Calculated properties

According to LDA, CSi (P-6m2) (+3.6% biaxial strain in the (0001) plane) (remark: doubtful) has a hole eff. mass (directional harmonic avg.) of 0.707 m₀. When unstrained CSi (6H, P63mc) is measured, the hole mass is 1 m_e.
At the HSEsol level, ScPb2SbO6 (Fm-3m) shows a calculated energy gap of 4.06 eV.
At the PBEsol level, HfO6SiSn (P2) (-2% biaxial strain in the (001) plane) shows a strain-induced change in total energy of 3.649 meV/atom and a mean in-plane normal stress in the tension-positive convention of -1.452 GPa.
According to PET-OMat-S (machine-learned potential), HfO8VW2 (P-4m2) (remark: doubtful: it relaxed to a cell whose proportions differ from the given one's by over 8%) has a lowest zone-center optical phonon frequency (negative if imaginary) of 45.39 cm^-1.